Simulation summary

Cd2HgS2Se (space group #156) by PBEsol -> volume 26.0 Å³/atom
Pt6Nb7 (space group #166) by SevenNet-0 (machine-learned potential) -> VRH shear modulus G 24.24 GPa, VRH Young's modulus 69.97 GPa, elastic stiffness c11 266.9 GPa, elastic stiffness c12 173.5 GPa, elastic stiffness c13 168.1 GPa, elastic stiffness c33 302.0 GPa
SrKBr3 (space group #127) by PBE -> calculated band gap Eg 3.97 eV
Ge3Si3N8 (space group P-6), +2.4% biaxial strain in the (11-20) plane by PBEsol -> calculated minimum direct band gap 2.558 eV